{"compound": "hydroxylated m-ZrO2(-111) slab with 4.5 bridge-bonded OH per nm² of surface", "system": "surface Zr atom (bonded to 6 O, and to N of the adsorbate; 1.4 Å below the adsorbate-free surface's top heavy atom) beside intact adsorbed Hf(NMe2)4, surface coverage 0.75 nm⁻²", "method": "HSE06 ΔSCF on r2SCAN+rVV10 geometries", "remark": "its lab check passed, but had no case like this; a bond of the surface opens; less sure for a transition metal in a compound", "Zr 3d5/2 binding energy shift relative to the substrate peak [eV]": -0.07}